Simulation summary

Crystal & Symmetry & System & Method & Remark & Fermi contact term for ⁶⁹Ga [MHz] & Ga-69 dipolar hyperfine constant A$_{dip}$ (A∥ = A$_{iso}$ + 2A_dip) [MHz] \\
\hline
wurtzite GaN & P6$_3$mc & fluorine at an interstitial site next to fluorine at an interstitial site, charge -1, spin 1/2, about Cs symmetry, nucleus: Ga with 4 N at 1.92 to 1.95 Å, 4.02 Å from the atom with the most spin, mean of 2 alike & DD-PBE0 on HSE06 geometries & the isotropic part lacks core polarization & -3.09 & 1.05 \\
β-Ga$_2$O$_3$ & - & nickel incorporated on the gallium sublattice, charge 0, spin 1/2, on the Ga site with 6 O at a mean 2.00 Å, about C1 symmetry, nucleus: Ga with 6 O at 1.90 to 2.12 Å, 3.04 Å from the atom with the most spin & PBEsol on HSE06 geometries & the isotropic part lacks core polarization & -16.0 & -0.85 \\